Calculated properties

[ωB97M-V/C-PCM//B3LYP-D4] H3PO4-assisted hydrolysis of the Si–O bond in the silicon oxynitride cluster model Si(OSiH3)2(NH2)-OSiH3 in aqueous solution, associative attack at 1 molar etchant, with 3 more water molecules included explicitly (remark: this method missed its lab check; the change with temperature is unreliable): base-10 logarithm of the per-bond Eyring rate in s⁻¹ at 80 °C and an etchant concentration of 1 mol L⁻¹ = 5.3, base-10 logarithm of the per-bond Eyring rate in s⁻¹ at 160 °C and an etchant concentration of 1 mol L⁻¹ = 4.7
[r2SCAN-D4/SMD//B3LYP-D4] aqueous Ti–N bond cleavage by H2O2 (O–O bond intact) in the Ti(OH)3-NHTi(OH)3 cluster model of an oxidized titanium nitride surface, extra explicit waters: 3, etchant: 1 M, path: new group binds to the metal first (remark: this method missed its lab check; the change with temperature is unreliable; the metal has fewer neighbors than in many solids, so may react far more easily than its film; the metal may hold too few waters; ωB97M-V's barriers on metals are below measured ones; forms with a further bridge, which can be much lower, were left out): base-10 logarithm of the per-bond Eyring rate in s⁻¹ at 80 °C and an etchant concentration of 1 mol L⁻¹ = 6.6